First-principles data

Formula & Space group & System & Functional & Remark & Result & measured \\
\hline
TaHf$_2$C$_2$ & R$\bar{3}$m, No. 166 & - & optPBE-vdW & - & mean density of states in a window of roughly ±0.2 eV centred on E$_F$ 0.705 states/eV per atom & - \\
W$_2$N (ditungsten nitride) & P4$_2$/mnm, No. 136 & - & r2SCAN meta-GGA & - & mean density of states in a window of roughly ±0.2 eV centred on E$_F$ 0.574 states/eV per atom & - \\
α-Sr$_2$CrO$_4$ & - & - & r2SCAN meta-GGA & - & mean density of states in a window of roughly ±0.2 eV centred on E$_F$ 0.417 states/eV per atom; DOS spin polarization near E$_F$ 100 %; maximum local spin moment 1.993 Bohr magnetons & - \\
BiTeSe3 & P21/m & at 0.5 GPa & r2SCAN meta-GGA & - & mean density of states in a window of roughly ±0.2 eV centred on E$_F$ 0.327 states/eV per atom & - \\
PbPd$_6$Bi & P4/mmm, No. 123 & - & BEEF-vdW & doubtful: the k-mesh, or the interpolation on it, may be too coarse & mean density of states in a window of roughly ±0.2 eV centred on E$_F$ 0.533 states/eV per atom & - \\
Heusler ScPt$_2$Al & - & - & DFT-LDA & - & mean density of states in a window of roughly ±0.2 eV centred on E$_F$ 0.449 states/eV per atom; mean Fermi velocity ⟨v$_F$⟩ 7.208 10⁵ m/s & - \\
RuCo$_6$Ni & P4/mmm, No. 123 & - & PBEsol+SOC & - & mean density of states in a window of roughly ±0.2 eV centred on E$_F$ 1.535 states/eV per atom; maximum local spin moment 1.653 Bohr magnetons; maximum absolute local orbital moment 0.076 Bohr magnetons & - \\
MoWO$_5$ & Amm2, No. 38 & - & r2SCAN meta-GGA & - & mean density of states in a window of roughly ±0.2 eV centred on E$_F$ 0.298 states/eV per atom & - \\
UPSe & P4/nmm, No. 129 & - & HSE06 hybrid DFT & - & mean density of states in a window of roughly ±0.2 eV centred on E$_F$ 0.271 states/eV per atom; DOS spin polarization near E$_F$ 31.54 %; maximum local spin moment 1.998 Bohr magnetons & ordered moment 1.4 μB (ZrSiS type, for U) \\
Cr$_4$Al$_3$ & I4/mmm, No. 139 & under biaxial strain of +1.6% in the (001) plane & DFT (PBEsol) & doubtful & mean density of states in a window of roughly ±0.2 eV centred on E$_F$ 0.450 states/eV per atom; DOS spin polarization near E$_F$ 14.97 %; maximum local spin moment 0.858 Bohr magnetons; strain energy per atom 5.796 meV per atom; mean biaxial stress (tension positive) 4.674 GPa & - \\
Bi2MnAlO6 & P4/mmm & - & vdW-DF2 & - & mean density of states in a window of roughly ±0.2 eV centred on E$_F$ 0.255 states/eV per atom; DOS spin polarization near E$_F$ 44.98 %; maximum local spin moment 3.312 Bohr magnetons & - \\
InGaAsSb & P4/mmm & at 0.5 GPa & HSE06 hybrid DFT & - & mean density of states in a window of roughly ±0.2 eV centred on E$_F$ 0.445 states/eV per atom; mean Fermi velocity ⟨v$_F$⟩ 9.672 10⁵ m/s & - \\
HfNi4Hg & F-43m & - & AM05 & - & mean density of states in a window of roughly ±0.2 eV centred on E$_F$ 0.690 states/eV per atom & - \\
PtS$_2$F$_2$ & C2/m, No. 12 & at p = 3 GPa & rev-vdW-DF2 & - & mean density of states in a window of roughly ±0.2 eV centred on E$_F$ 0.443 states/eV per atom & - \\
NbW$_4$Mo$_5$ & P4/mmm, No. 123 & ε_[001] = +1%, uniaxial & DFT (PBEsol) & doubtful & mean density of states in a window of roughly ±0.2 eV centred on E$_F$ 0.610 states/eV per atom & - \\
AgInGa$_5$ & P4/mmm, No. 123 & under biaxial strain of +2.4% in the (110) plane & r2SCAN meta-GGA & - & mean density of states in a window of roughly ±0.2 eV centred on E$_F$ 0.343 states/eV per atom; mean biaxial stress (tension positive) 0.484 GPa & - \\